{"compound": "Tl3RbI4", "space_group": "Cmmm, No. 65", "system": "neutral Tl_Rb center, 32-atom simulation cell, with respect to the elemental phases", "method": "LDA", "remark": "doubtful: it includes the strain energy of another functional's geometry", "formation energy [eV]": 1.95}